{"formula": "tetragonal germanium disulfide", "sg": "I4̄2d, No. 122", "case": "vanadium on the germanium site, on 1 of 16 sublattice sites", "xc": "PBEsol", "total spin magnetic moment of the cell [μ_B]": 1, "maximum spin magnetic moment on a single atom [μ_B]": 0.765}
{"formula": "Sc2NiAl4Si2", "case": "(001) film, about 9 Å thick (on the ordered crystal's own axes), with Hf for the outermost Sc", "xc": "PBEsol", "WF [eV]": 3.62}
{"formula": "tetragonal Pd₂NpSi₂", "sg": "I4/mmm, No. 139", "case": "zinc on the silicon site (Zn_Si), on 1 of 10 sublattice sites", "xc": "LDA", "remark": "not the ground state", "electronic DOS in a window of about ±0.4 eV centered on the Fermi energy [states/eV per atom]": 1.775, "spin polarization around the Fermi energy [%]": 62.55, "total spin magnetic moment of the cell [μ_B]": 19.1, "maximum spin magnetic moment on a single atom [μ_B]": 3.422}
{"formula": "tetragonal Pd₄Se", "sg": "P4̄2₁c, No. 114", "xc": "r²SCAN", "volume [Å^3/atom]": 15.9}